First-principles data

GFN1-xTB (tight binding) predicts that 2H-silicon has a computed direct gap E<sub>g</sub>,dir of 0.865 eV. Experiment gives Si (phase not stated) a smallest direct gap of 3.4 eV (4.2 K, at the Γ point). PBE+D3(BJ) gives NbWMo<sub>2</sub>S<sub>8</sub> (#25) a unit-cell parameter a of 3.189 Å, a cell parameter along the b axis of 11.95 Å, a unit-cell edge length c of 5.530 Å, a crystallographic density D<sub>x</sub> of 5.715 g/cm³, a ⟨d<sub>NN</sub>⟩ of 2.409 Å and a shortest Nb–neighbor distance in the first coordination shell of 2.436 Å.